gamma-WO3
functional: PBEsol
minimum nearest-neighbour distance for W: 1.789 Å